{"formula": "acetylacetone (enol) adsorbed on bare β-Si3N4(0001)", "case": "coverage 0.67 per nm², intact", "xc": "r2SCAN+rVV10", "remark": "the surface is metastable, as it has a lower form; at best metastable, as a reacted form is lower in r2SCAN+rVV10", "deformation energy of the surface [eV]": 1.21, "deformation energy of the adsorbate [eV]": 3.58, "interaction term of the adsorption energy, with adsorbate and surface in their deformed geometries [eV]": -8.67, "nonlocal vdW term of the adsorption energy [eV]": -0.52}
{"formula": "breakdown of CHCCHCHCO already adsorbed on molybdenum (110) into CCHCHCO* and CH*", "xc": "RPBE//rev-vdW-DF2", "activation barrier relative to the adsorbed reactant [eV]": 0.81}
{"formula": "dangling bond on an As atom bonded to one Al, one Ga and one In, near the interface of Al2O3 with As-terminated In0.5Ga0.5As(001)", "case": "1.1 Å into the In0.5Ga0.5As from interface 1, the upper As-terminated (001) face of In0.5Ga0.5As against Al2O3, total charge +1, reaction: As-H → bare As + H in a nearby bond", "xc": "r2SCAN + transition-state theory with a kT/h prefactor", "remark": "one path at one site in one model; the bonds that change differ from those named; may include a change elsewhere in the stack; not checked against measurements", "log10 kr (s⁻¹, ZPE-corrected, T = 125 °C)": 6.6, "log10 kr (s⁻¹, ZPE-corrected, T = 400 °C)": 9.4}
{"formula": "*HCHO → *HCO + *H over Ru(0001)", "xc": "rev-vdW-DF2", "remark": "not checked against measurements", "reaction energy at infinite separation of the adsorbed species [eV]": -0.42}
{"formula": "amorphous In-Ga-Zn oxide (In:Ga:Zn = 10:1:1)", "case": "In atom (neighbours O at 2.12, 2.14, 2.16, 2.18 and 2.63 Å; H at 1.92 Å; nearest metal Ga at 3.11 Å; 1.92 Å from the defect) at interstitial H (charge -1; as H on metal; nearest metals In at 1.9 Å, In at 2.0 Å, Ga at 2.8 Å, Ga at 3.0 Å and In at 3.1 Å)", "xc": "r2SCAN ΔSCF", "remark": "not checked against measurements; a learned potential made the glass; usually not the lowest form at this charge; without the cell's charged background, about 0.2 eV higher per unit of positive charge", "In 3d core-level binding energy shift relative to the In average in the defect-free film [eV]": 0.11}
{"formula": "aqueous species NbO(C2O4)(OH)2(H2O)⁻", "case": "distorted octahedral, singlet, ligand bound by 2 carboxyl O; ligand, in any protonation state: oxalate", "xc": "B3LYP-D4/C-PCM with no outer waters", "Nb–O(carboxy) bond length, shortest [Å]": 2.137, "longest Nb–O(carboxyl) bond length [Å]": 2.145, "Nb–O(oxo) bond distance [Å]": 1.732, "Nb–O(hydroxide) bond distance [Å]": 1.947, "r(Nb–O_water) [Å]": 2.460}
{"formula": "gas-phase reaction Al(CH3CH(CH2)CH3)I2 → Al(CH3CH(CH2)CH3)I + I", "xc": "a collision-limit estimate on ωB97M-V//PBE0-D3(BJ) with Lindemann falloff", "remark": "not checked against measurements", "upper-limit log10 k (k in s⁻¹) at 300 °C with 100 Pa of N2 as bath gas": -14.0}
{"formula": "NbCl4", "sg": "C2/m", "xc": "optB88-vdW//rev-vdW-DF2", "remark": "on a k-mesh that can miss the band edges", "computed energy band gap [eV]": 0.99}
{"formula": "OH-terminated α-cristobalite SiO2(101) bearing 4.9 single Si–OH groups per square nanometer", "case": "N atom (in Cl3H2MoN; bonded to 2 H and Mo) of the adsorbed product of the step O-MoCl4* + NH3 → O-MoCl3(NH2)* + HCl (earlier: MoCl5 binds at O-H and loses Cl as HCl), coverage 0.61 per nm²", "xc": "HSE06 ΔSCF on r2SCAN+rVV10 geometries", "remark": "its lab check passed, but had no case like this; the product may have lower forms", "N 1s core-electron binding energy (CEBE) from the adsorbate-free substrate's vacuum level on a scale anchored to one measured line [eV]": 404.52}
{"formula": "the product complex of the gas-phase reaction H2O + SiF(OSiH3)3 → HF + Si(OH)(OSiH3)3", "case": "singlet; second reactant: a molecular model of a fluoride; surface modeled: silica", "xc": "r2SCAN-D4//ωB97X-D3(BJ)", "remark": "not checked against measurements", "relative enthalpy ΔH at 298 K (isolated reactants taken as zero) [kJ mol⁻¹]": 6.9}
{"formula": "organosilicate glass (SiCOH) with one methyl group to each Si (modelled as Si22C22O33H66)", "case": "reaction Si-O + H2 → Si-H + H-O of one molecule with one Si-O bond, at one 1.63 Å bond picked as typical, with the attacked Si bonded to 3 O and 1 C, and the leaving O to 2 Si at an angle of 133° to the bond, before the molecule comes", "xc": "r2SCAN+rVV10", "remark": "the glass is a bond-switching model", "Bader charge on Si at the site of attack [e]": 3.15, "QTAIM charge of the leaving O atom [e]": -1.64}
{"formula": "VN", "sg": "#187", "case": "Co interstitial (Co_i)", "xc": "r²SCAN", "partial charge on cobalt from Bader analysis [e]": -0.06, "magnetic moment on the Co atom [Bohr magnetons]": 0.0, "V_rel [Å³]": 14.6, "d_min(Co-N) [Å]": 1.77, "d_min(Co-V) [Å]": 2.19}